First-principles data

AlGaS3 (C2/m) by DFT-PBEsol → computed energy gap 0.8 eV
ClCsI2Sn (P4/mmm) by revTPSS → computed energy gap 0.4 eV
Al4GeO8 (C2/m) by DFT (LDA) → computed energy gap 4.0 eV
B2NP (P3m1) by DFT-HSE06 → computed energy gap 1.0 eV
F3Li2N3Nb2 (C2) by DFT-PBE → computed energy gap 1.4 eV
AgCsO (I4/mmm) by PBE+D3(BJ) → computed energy gap 1.5 eV
KRb5F6 (C2/m) by DFT-r2SCAN → computed energy gap 6.4 eV
CdHgMgTe3 (Imm2), (010) face, 9.2 Å film by HSE06@PBE → computed energy gap 2.0 eV
Ti2NbN3 (Immm), (001) surface, 13.6 Å film by DFT-PBEsol → computed energy gap 0.0 eV
CN4Nb5 (I4/m), (110) face, 4.9 Å film by DFT-PBEsol → computed energy gap 0.0 eV
Mo3S4Se2, 2D form by DFT-HSE06 → computed energy gap 2.1 eV
S8Si2SnTi (P-42m) by PBE+D3(BJ) (remark: doubtful: the gap is so narrow that the bands may be crossed or inverted) → computed energy gap 0.1 eV
AlB3N4 (P-43m) by DFT-PBE → computed energy gap 3.6 eV
HfO8Si2Zr (I-4) by DFT-r2SCAN → computed energy gap 4.8 eV
ScAl2In3N6 (P2/m) by DFT-PBEsol → computed energy gap 1.0 eV
CuIrNi2 (Pmmm), (110) face, 6.3 Å film by DFT-PBE → computed energy gap 0.0 eV
4H-SeZn (P63mc), (10-10) face, 3.4 Å film by DFT-PBEsol → computed energy gap 2.1 eV [experiment: bulk SeZn (phase not stated): band gap = 2.7 eV (300 K, direct; zincblende and wurtzite not distinguished)]
GeSb2Se4 (R3m) by DFT-HSE06 (remark: doubtful: the step to a band edge, which was taken from another method's bands, may not hold here) → computed energy gap 0.3 eV
zinc-blende CHf, (110) face, 3.6 Å film by DFT-HSE06 → computed energy gap 1.3 eV
Na4S4Sn (P-421c), (001) face, 7.0 Å film by HSE06@PBE → computed energy gap 3.0 eV [experiment: bulk Na4S4Sn (tetragonal, second modification): band gap = 3.25 eV]
MgS (P63mc), (10-10) face, 10.5 Å film by HSE06@PBE → computed energy gap 1.4 eV
HfTe3 (P21/m), 2D form, 3 layers by DFT-PBEsol → computed energy gap 0.0 eV
Pb3SSe2 (Immm), (001) face, 12.8 Å film by DFT-PBEsol → computed energy gap 0.7 eV
AlN, (10-10) face, 5.4 Å film by DFT-PBE → computed energy gap 2.6 eV [experiment: bulk AlN (wurtzite, P63mc): band gap = 6.2 eV (298 K)]